Calculated properties

We ran DFT (r2SCAN) on H solute at the CSL-matched Cu(111)‖Mo(110) interface (one solute atom per 1.11 nm², matched at 10:8 surface cells, rotated by 5.3°, Mo strained by 0.3% and -1.7%) (remark: not checked against measurements; an idealized interface, with no sites tried inside the Mo; the conductor would break within itself first) and found that its ΔEFS of an interstitial solute, bulk Cu site to Cu fracture surface (negative if bound) is -0.76 eV.